Simulation summary

At the r²SCAN+rVV10 level, CaS4Sn3 (No. 6) shows a formation energy of -0.96 eV per atom. According to r²SCAN, PaCu2Ga2 (I4/mmm) has a formation energy of -0.30 eV per atom. According to r²SCAN, BiCa2 (No. 139) has a formation energy of -0.93 eV per atom. According to r²SCAN, pyrochlore bismuth iridate has a formation energy of -1.11 eV per atom. According to r²SCAN, AlBCaO4 (No. 37) has a formation energy of -3.14 eV per atom. According to r²SCANh, Cu16Zn8HfSi7S32 (Cm) has a formation energy of -0.76 eV per atom. At the r²SCAN level, huntite (C4CaMg3O12) shows a formation energy of -2.26 eV per atom. As measured, it has a formation enthalpy of -4529.6 kJ/mol (huntite, 298.15 K). At the r²SCANh level, AgHg8O16Zn7 (No. 2) shows a formation energy of -0.84 eV per atom. At the r²SCAN+rVV10 level, Ba3O6Y2 (No. 139) shows a formation energy of -3.30 eV per atom. According to r²SCAN, Al2Si2Tb (No. 164) has a formation energy of -0.43 eV per atom. At the r²SCAN level, As6Ir7Mg4 (No. 229) shows a formation energy of -0.50 eV per atom. According to r²SCAN+U+rVV10, rhombohedral BiFeO3 (R3c) has a formation energy of -1.55 eV per atom.